## the reaction O3* → O2* + O* on Rh(111)
harmonic transition-state theory on rev-vdW-DF2 results
remark: this method missed its lab check on barriers; it probably has a faster way to split; no saddle, as the path falls straight to the products; a reactant or product has no intact minimum
log₁₀(k_−1/s⁻¹), reverse step, per site with θ = 1 for each reacting adsorbate, T = 300 °C: -8.4

## CH3NC_ads on ruthenium (0001)
optB88-vdW//rev-vdW-DF2 results
remark: the same calculation in rev-vdW-DF2 missed its lab check
formation energy (gas-phase references: CH4, NH3, H2): 1.92 eV